Simulation summary

## Ge7S3Se4 (R3m)
r2SCAN results
remark: doubtful: it relaxed to a cell whose proportions differ from the given one's by over 8%
ΔHf: -0.17 eV/atom

## HfW2MoSi4 (Pm)
HSE06 results
remark: doubtful: it includes the strain energy of another functional's geometry
ΔHf: -0.27 eV/atom

## TiPtZn (P4/nmm)
N12 results
ΔHf: -0.50 eV/atom

## ZnFe7N2 (I4/mmm)
PET-OMat-S (machine-learned potential) results
ΔHf: 0.02 eV/atom

## NbPt3 (P4/mmm)
optB88-vdW results
ΔHf: -0.46 eV/atom

## Hf2V2CN2 (Imm2)
SG4 results
ΔHf: -1.07 eV/atom

## La3In2Ga (P-3m1)
PBEsol results
ΔHf: -0.52 eV/atom

## MgGa2SnAs4 (I-42m)
r²SCAN+D3(BJ) results
ΔHf: -0.40 eV/atom

## Y6Zn4GaSn (C2/m)
PBEsol results
ΔHf: -0.49 eV/atom

## W4VN5 (P-6m2)
HSE06 results
ΔHf: -0.30 eV/atom

## Rh2Ru (Immm)
r²SCAN-L results
remark: doubtful: it includes the strain energy of another functional's geometry
ΔHf: 0.02 eV/atom

## Pd5Mg (Cmmm)
PET-OMat-S (machine-learned potential) results
ΔHf: -0.34 eV/atom